First-principles data

Crystal  System  Method  Remark  Common logarithm of the net per-site reaction rate in s⁻¹ at 150 °C, competition from other reactions ignored  Common logarithm of the net per-site reaction rate in s⁻¹ at 250 °C, competition from other reactions ignored  Common logarithm of the net per-site reaction rate in s⁻¹ at 350 °C, competition from other reactions ignored  Common logarithm of the net per-site reaction rate in s⁻¹ at 450 °C, competition from other reactions ignored
SiOCH, modeled as methylated amorphous SiO₂ with 2.8 Si-CH₃ and 1.4 OH per nm²  reaction O-H* + Hf(NO3)4 → O-Hf(NO3)3* + HNO3, 10 Pa gas pressure, 1.45 nm² cell  transition-state theory on ωB97M-V//r²SCAN+rVV10  r2SCAN+rVV10 missed its lab check on sticking probabilities; one patch of a glass that a learned potential made; other bonds change too; the product isn't quite the equation's; the saddle covers only an earlier part of the step; the slab may have a lower form  3.8  2.8  1.9  1.3
amorphous Si3N4 with 4.3 NH2 and 4.3 NH per nm²  reaction N-H* + SiHCl3 → N-SiHCl2* + HCl, 1.16 nm² cell, gas at 10 Pa  transition-state theory on optB88-vdW//r²SCAN+rVV10  r2SCAN+rVV10 missed its lab check on sticking probabilities; includes a surface proton's move; its edge-sharing tetrahedra may be unusually reactive; one patch of a glass that a learned potential made; the adsorbed by-product has given its proton to another atom; the slab has a lower form  3.7  2.8  2.2  1.8